DFT results

| compound | symmetry | system | theory | result |
|---|---|---|---|---|
| Ba2SrMn2O8 | R-3m | +0.75% biaxial strain in the (0001) plane | PBEsol | largest spin moment on one atom 1.437 μB; energy relative to the unstrained cell 0.652 meV/atom; mean in-plane stress, positive in tension 0.937 GPa |
| TaWMo4 | Cmmm | -1% biaxial strain in the (010) plane | r²SCAN | lowest optical phonon at the zone centre (negative if imaginary) 143.7 cm⁻¹ |